DFT results

A (010) slab of PdSeS (space group Pca2_1, #29) (t_film = 17.1 Å) was studied in GGA-PBEsol, where its mean distance to the nearest neighbour equals 2.269 Å, its distance between the film's outermost nuclei equals 15.99 Å and its shortest distance between two atoms equals 2.235 Å.
Within GGA-PBEsol, a 2D sheet of Ta2Pt2S6TeSe is found to have a mean distance to the nearest neighbour of 2.427 Å, a height between the outermost atoms of 3.363 Å, a lattice constant a of 6.840 Å, a lattice constant b of 11.84 Å, a mean distance from Se to its 3 nearest neighbours of 2.592 Å and a mean distance from Te to its 3 nearest neighbours of 2.758 Å.
Within GGA-PBE, the (100) surface of CoNiGeSi (space group P21) (9.2 Å film) is found to have a mean distance to the nearest neighbour of 2.301 Å, a distance between the film's outermost nuclei of 8.518 Å and a shortest distance between two atoms of 2.217 Å.
The (101) surface of tetragonal InTe (space group I4/mcm) (8.3 Å film) was studied in GGA-PBE, where its mean distance to the nearest neighbour equals 2.899 Å, its distance between the film's outermost nuclei equals 6.535 Å and its shortest distance between two atoms equals 2.679 Å.
A (001) slab of orthorhombic perovskite magnesium metagermanate (t_film = 9.9 Å) was studied in r²SCAN, where its mean distance to the nearest neighbour equals 1.901 Å, its distance between the film's outermost nuclei equals 9.137 Å and its shortest distance between two atoms equals 1.772 Å.
The (001) surface of monoclinic NiP2 (space group C2/c) (12.1 Å film) was studied in r²SCAN, where its mean distance to the nearest neighbour equals 2.177 Å, its distance between the film's outermost nuclei equals 11.00 Å and its shortest distance between two atoms equals 2.132 Å.
Within GGA-PBE, a (110) film of BN (about 9 Å thick, with Ga for the outermost B) is found to have a mean distance to the nearest neighbour of 1.611 Å, a height between the outermost atoms of 8.457 Å and a distance from a replaced site to the nearest atom of the rest of the film of 1.919 Å.
A (110) slab of CuAu-type NiPt (t_film = 13.3 Å) was studied in GGA-PBEsol, where its mean distance to the nearest neighbour equals 2.576 Å, its distance between the film's outermost nuclei equals 11.34 Å and its shortest distance between two atoms equals 2.539 Å.
A (110) slab of ordered Mg0.8Cd0.2Ag (space group P4/mmm, #123) (t_film = 4.8 Å) was studied in GGA-PBE, where its mean distance to the nearest neighbour equals 2.840 Å, its distance between the film's outermost nuclei equals 2.730 Å and its shortest distance between two atoms equals 2.820 Å.
A (100) slab of TiNbO4 (space group Cmmm, #65) (t_film = 13.2 Å) was studied in GGA-PBEsol, where its mean distance to the nearest neighbour equals 1.906 Å, its distance between the film's outermost nuclei equals 12.78 Å and its shortest distance between two atoms equals 1.808 Å.
The (110) surface of Heusler Ni2MnSn (space group Fm-3m) (4.3 Å film) was studied in GGA-PBE, where its mean distance to the nearest neighbour equals 2.516 Å, its distance between the film's outermost nuclei equals 2.667 Å and its shortest distance between two atoms equals 2.473 Å.
Within GGA-PBE, the (110) surface of Sc2InN3 (space group I4/mmm) (4.6 Å film) is found to have a mean distance to the nearest neighbour of 2.176 Å, a distance between the film's outermost nuclei of 2.407 Å and a shortest distance between two atoms of 2.120 Å.